First-principles data

Sr3Hg2Tl (space group P4/mmm); r²SCAN; formation energy per atom: -0.56 eV per atom
bismuth indium telluride BiInTe2 (space group #166); r²SCAN+rVV10; magnetic moment: 0.00 μB/atom
titanium iron gallium arsenide Ti2Fe4GaAs (space group #123); r²SCAN; calculated minimum vertical gap between the valence and conduction bands: 0.48 eV
bismuth zinc titanium oxide Bi2ZnTiO6 (space group #99); HSE06+D3; atomic volume: 13.0 A^3/atom
spinel Mn2CrO4 (space group #227); r²SCAN+rVV10; largest site-resolved magnetic moment: 4.01 μB; spontaneous magnetization: 0.00 T [experiment: Mn2CrO4 (spinel): saturation moment per atom = 0.154 μB]
TaOF3 (space group #63); PBE; magnetic moment: 0.00 μB/atom
Rb2NaAsF6 (space group #225); r²SCAN; formation energy per atom: -2.69 eV per atom
RbSr2Ta3O10 (space group P4/mmm); r²SCAN; shear modulus μ: 34 GPa; Young's modulus E: 92 GPa
BaP7 (space group P-1); HSE06; calculated minimum vertical gap between the valence and conduction bands: 2.42 eV
cesium rhenium chloride CsReCl4 (space group #15); r²SCAN+rVV10; largest site-resolved magnetic moment: 2.29 μB; spontaneous magnetization: 0.00 T; min(E_non-FM) − EFM: -111.6 meV per magnetic atom
Cs2CaThO4 (space group Pnnm); HSE06; calculated minimum vertical gap between the valence and conduction bands: 4.11 eV
magnesium cobalt titanium oxide Mg4Co2TiO8 (space group #139); r²SCAN+U; atomic volume: 10.1 A^3/atom